Calculated properties

compound  symmetry  system  method  result
AsHf3Se2  P-62m, no. 189  -  DFT (r2SCAN)  ρph(300 K) along the best-conducting direction (r2SCAN) 27.98 μΩ-cm; ratio of the largest to the smallest principal resistivity calculated with r2SCAN 3.18; phonon-limited resistivity at 77 K from the Ziman formula (r2SCAN) 6.03 μΩ-cm; r2SCAN relative temperature coefficient of the electron-phonon resistivity, d(ln ρ)/dT, at 300 K 0.358 % per K; Drude relaxation time at 300 K 11.5 fs; r2SCAN plasma frequency 3.43 eV
Ge3WZr4  P-31m, no. 162  spin-orbit: if heavy  the Boltzmann equation for a metal (on r2SCAN's electron-phonon coupling, with PBEsol's spin-orbit correction)  phonon-limited electrical resistivity at 300 K 151.57 μΩ-cm; ρph(300 K) along the best-conducting direction (r2SCAN, SOC-corrected where applicable) 103.27 μΩ-cm; resistivity anisotropy ρ_max/ρ_min (r2SCAN, with any spin-orbit correction) 1.92; electron λ_mfp(300 K) 2.8 nm; r2SCAN Drude scattering time τ of electrons at 300 K, including any SOC correction 9.3 fs; r2SCAN square-wire resistivity ρ (w = 8 nm, T = 300 K, any SOC correction included) 132.2 μΩ-cm